Computed values

When a Taᵢ center in ordered In₀.₂₅Al₀.₇₅As (space group P4̄3m) (chemically ordered alloy) is calculated with r2SCAN meta-GGA (remark: the spin is unsure; a lower state may be missing), the Ta site-projected magnetic moment inside the PAW augmentation sphere, defect charge 0 is 0.54 μB.
When interstitial Ta in InAl3P4 (space group P-43m) (an ordered alloy) is calculated with r2SCAN meta-GGA (remark: the spin is unsure; a lower state may be missing), the Ta site-projected magnetic moment inside the PAW augmentation sphere, defect charge +2 is 1.49 μB, the Ta site-projected magnetic moment inside the PAW augmentation sphere, defect charge +1 is 1.00 μB and the Ta site-projected magnetic moment inside the PAW augmentation sphere, defect charge 0 is 0.52 μB.
We ran r2SCAN meta-GGA on a Taᵢ center in ordered Ga₀.₇₅Al₀.₂₅P (space group P4̄3m) (chemically ordered alloy) (remark: the spin is unsure; a lower state may be missing) and found that its Ta site-projected magnetic moment inside the PAW augmentation sphere, defect charge +2 is 1.40 μB, its Ta site-projected magnetic moment inside the PAW augmentation sphere, defect charge +1 is 0.96 μB and its Ta site-projected magnetic moment inside the PAW augmentation sphere, defect charge 0 is 0.50 μB.